First-principles data

When the reaction Ge-H* + SiCl4 → Ge-Cl* + SiHCl3 (ligand's swap with surface hydrogen) on H-saturated Ge(100)-(2×1) dimer surface, one H per dimer atom (surface cell area 1.28 nm²) is calculated with r2SCAN+rVV10, the length of the newly formed Ge-Cl bond in the product is 2.19 angstrom.